{"compound": "CaLaS2", "space_group": "R-3m", "method": "rev-vdW-DF2", "atomic volume [Å3/atom]": 24.2}
{"compound": "AgH₄MoNO₄", "space_group": "I4̄, No. 82", "method": "DFT-LDA", "remark": "doubtful: it includes the strain energy of another functional's geometry", "E_form [eV per atom]": -1.14}
{"compound": "Li₂RbSb", "space_group": "Fm3̄m, No. 225", "method": "SevenNet-l3i5 (machine-learned potential)", "remark": "without LO-TO splitting", "highest Γ-point phonon frequency [cm^-1]": 178}
{"compound": "LaRb₃Cl₆", "space_group": "R3̄, No. 148", "method": "DFT (PBEsol)", "G_Hill [GPa]": 4.96, "polycrystalline Young's modulus (Hill) [GPa]": 13.28, "elastic stiffness constant C11 [GPa]": 23.64, "elastic stiffness constant C12 [GPa]": 13.63, "elastic stiffness constant C13 [GPa]": 9.65}
{"compound": "Ag₂H₆N₂IBr", "space_group": "Pm, No. 6", "method": "r2SCAN meta-GGA", "E_form [eV per atom]": -0.42}
{"compound": "AlZnMg₆", "space_group": "Amm2, No. 38", "method": "DFT (PBEsol)", "atomic volume [Å3/atom]": 20.3}
{"compound": "GaScAl2N4", "space_group": "Cm", "method": "DFT-LDA", "atomic volume [Å3/atom]": 9.1}
{"compound": "AlB₂N₃", "space_group": "P4̄m2, No. 115", "method": "DFT (PBEsol)", "softest optical mode frequency at q = 0 (negative if unstable) [cm^-1]": 189.2}